First-principles data

At the rev-vdW-DF2 level, cyclo[CCH2CH(O)CHCHCH] adsorbed on Mo(110) (remark: this method missed its lab check) shows an E_f [H2O(g)/CH4(g)/H2(g) reference] of 3.83 eV.

At the DD-PBE0 level, oxygen interstitial (O_i) in a-InGaZnO4 quenched at a rate of 3 K/ps (at a site where it rests at charge 0 as a peroxide ion, with O bonded to Ga at 1.98 Å, In at 2.13 Å, and O bonded to Zn at 2.01 Å, In at 2.23 Å, Fermi level at the conduction band minimum, against ½O2) (remark: a learned potential made the glass; not checked against measurements, and a related check on crystals missed; one site in one model) shows an energy required to form the defect in charge state 0 of 1.29 eV and an energy required to form the defect in charge state -2 of -1.44 eV.